DFT results

Bi1 Ga1 Mn2 O5 (space group P63/mmc) by PBE+U => unit-cell edge length a 3.588 Å, lattice constant c 22.92 Å
Al6 S3 Se2 Te1 (space group Cm) by PBE+D3(BJ) => formation energy -0.70 eV/atom
As1 Ga1 In1 N1 (space group R3m), -2% biaxial strain in the (11-20) plane by DFT (PBEsol) => calculated band-gap energy 0.00 eV
BaSrFeBiSe6 (space group F-43m), at 1.5 GPa by MACE-MPA-0 (machine-learned potential) => cell volume per atom 27.9 Å^3/atom